Computed values

glassy InGaZnO4, O atom (bonded to 3 In; 3.28 Å from the defect) at an O vacancy holding one H (charge -1; as H on metal; the missing O was bonded to 1 In, 1 Ga and 1 Zn; nearest metals In at 1.6 Å, Ga at 1.7 Å, Zn at 2.5 Å, Zn at 2.7 Å and Ga at 3.7 Å) / r2SCAN (remark: not checked against measurements; a learned potential made the glass; metals trap two of the electrons, and in HSE06 such forms are almost never as stable as charge +1; without the cell's charged background, about 0.2 eV higher per unit of positive charge; with the core hole its sign may differ) / initial-state oxygen 1s core-electron binding energy minus its mean value in the film without defects: -0.20 eV / ΔEB(O 1s, initial state) with respect to the same site in the defect-free cell: -0.16 eV